Calculated properties

orthorhombic Nb3TaHf (#63); r2SCAN meta-GGA; Hf 5d partial density of states at the Fermi level per eV per Hf atom: 1.22; Ta 5d partial density of states at the Fermi level per eV per Ta atom: 1.08; Nb 4d partial density of states at the Fermi level per eV per Nb atom: 1.28
tetragonal SnAu6Mn (#123); r2SCAN meta-GGA; Mn 3d partial density of states at the Fermi level per eV per Mn atom: 0.30; Au 5d partial density of states at the Fermi level per eV per Au atom: 0.10; Sn 5s partial density of states at the Fermi level per eV per Sn atom: 0.12; Sn 5p partial density of states at the Fermi level per eV per Sn atom: 0.65
Zr3IrPd (Cmcm); r2SCAN meta-GGA; Zr 4d partial density of states at the Fermi level per eV per Zr atom: 0.97; Ir 5d partial density of states at the Fermi level per eV per Ir atom: 0.37; Pd 4d partial density of states at the Fermi level per eV per Pd atom: 0.43
monoclinic PtCoLa4 (#15); r2SCAN meta-GGA; La 5d partial density of states at the Fermi level per eV per La atom: 0.73; La 4f partial density of states at the Fermi level per eV per La atom: 0.075; Co 3d partial density of states at the Fermi level per eV per Co atom: 0.31; Pt 5d partial density of states at the Fermi level per eV per Pt atom: 0.099
tetragonal IrRh6Co (#123); r2SCAN meta-GGA; Co 3d partial density of states at the Fermi level per eV per Co atom: 1.02; Rh 4d partial density of states at the Fermi level per eV per Rh atom: 0.89; Ir 5d partial density of states at the Fermi level per eV per Ir atom: 0.98
Ni2MnSe6 (C2/m); r2SCAN+rVV10; Ni 3d partial density of states at the Fermi level per eV per Ni atom: 0.24; Mn 3d partial density of states at the Fermi level per eV per Mn atom: 0.21; Se 4p partial density of states at the Fermi level per eV per Se atom: 0.31
tetragonal Rh4Mo (#87); r2SCAN meta-GGA; Mo 4d partial density of states at the Fermi level per eV per Mo atom: 1.12; Rh 4d partial density of states at the Fermi level per eV per Rh atom: 1.02
LaZn2GaGe (Imm2); r2SCAN meta-GGA; La 5d partial density of states at the Fermi level per eV per La atom: 0.32; La 4f partial density of states at the Fermi level per eV per La atom: 0.10; Zn 3d partial density of states at the Fermi level per eV per Zn atom: 0.006; Ga 4s partial density of states at the Fermi level per eV per Ga atom: 0.056; Ga 4p partial density of states at the Fermi level per eV per Ga atom: 0.17; Ge 4s partial density of states at the Fermi level per eV per Ge atom: 0.019
Y2Ni4Sn3 (Cmce); r2SCAN meta-GGA; Y 4d partial density of states at the Fermi level per eV per Y atom: 0.55; Ni 3d partial density of states at the Fermi level per eV per Ni atom: 0.46; Sn 5s partial density of states at the Fermi level per eV per Sn atom: 0.041; Sn 5p partial density of states at the Fermi level per eV per Sn atom: 0.27
tetragonal Zn4Rh2Y (#136); r2SCAN meta-GGA; Y 4d partial density of states at the Fermi level per eV per Y atom: 0.55; Rh 4d partial density of states at the Fermi level per eV per Rh atom: 0.42; Zn 3d partial density of states at the Fermi level per eV per Zn atom: 0.012
Pd4AuS (C2/c); r2SCAN meta-GGA; Pd 4d partial density of states at the Fermi level per eV per Pd atom: 0.44; Au 5d partial density of states at the Fermi level per eV per Au atom: 0.15; S 3p partial density of states at the Fermi level per eV per S atom: 0.59
tetragonal Zn8Pt (#139); r2SCAN meta-GGA; Pt 5d partial density of states at the Fermi level per eV per Pt atom: 0.12; Zn 3d partial density of states at the Fermi level per eV per Zn atom: 0.007